1. ThOs2Si2 (I4/mmm), (100) slab, 8.4 Å thick film: DFT (r2SCAN) nearest-neighbor distance averaged over all atoms 2.506 Å, geometric slab thickness excluding atomic radii 6.569 Å, minimum interatomic distance 2.346 Å
2. CGeSi4 (Imm2), (010) slab, 7.2 Å thick film: DFT (PBEsol) nearest-neighbor distance averaged over all atoms 2.124 Å, geometric slab thickness excluding atomic radii 6.263 Å, minimum interatomic distance 1.857 Å
3. WC-type MoN (P-6m2), (11-20) surface, 5.7 Å film: DFT (PBEsol) nearest-neighbor distance averaged over all atoms 2.072 Å, geometric slab thickness excluding atomic radii 4.112 Å, minimum interatomic distance 2.041 Å
4. YRu2P2 (I4/mmm), (100) slab, 8.0 Å thick film: DFT (PBEsol) nearest-neighbor distance averaged over all atoms 2.419 Å, geometric slab thickness excluding atomic radii 6.156 Å, minimum interatomic distance 2.257 Å
5. NaKCl2 (R-3m), (11-20) surface, 8.5 Å film: DFT (PBE) nearest-neighbor distance averaged over all atoms 2.820 Å, geometric slab thickness excluding atomic radii 6.649 Å, minimum interatomic distance 2.694 Å
6. rhombohedral perovskite lanthanum gallate, (11-20) slab, 11.1 Å thick film: DFT (PBEsol) nearest-neighbor distance averaged over all atoms 2.025 Å, geometric slab thickness excluding atomic radii 10.20 Å, minimum interatomic distance 1.885 Å
7. AgCuIn4 (I422), (100) surface, 10.2 Å film: DFT (PBEsol) nearest-neighbor distance averaged over all atoms 2.717 Å, geometric slab thickness excluding atomic radii 8.773 Å, minimum interatomic distance 2.671 Å
8. CoPtGeSi (Pmc2_1), (010) slab, 12.1 Å thick film: DFT (PBEsol) nearest-neighbor distance averaged over all atoms 2.309 Å, geometric slab thickness excluding atomic radii 10.61 Å, minimum interatomic distance 2.261 Å